Calculated properties

Q: What does PBEsol give for BaCl2 in Pnma (-2.25% biaxial strain parallel to (100)) (remark: without LO-TO splitting)?
A: The top optical phonon is 216 cm⁻¹.

Q: What does rev-vdW-DF2 give for GaAsP2S6 in P21?
A: The mean distance from the S site to its first shell of neighbours is 2.131 Å.